First-principles data

| Formula | Case | Method | Remark | Segregation energy at the most stable site, relative to a substitutional site in bulk Mo (negative = favorable segregation) [eV] |
|---|---|---|---|---|
| Br impurity at the Sigma 3 (111) symmetric tilt boundary about [11̄0] in bcc Mo | 1 solute atom per 0.69 nm² | r2SCAN meta-GGA | this method missed its lab check | -1.45 |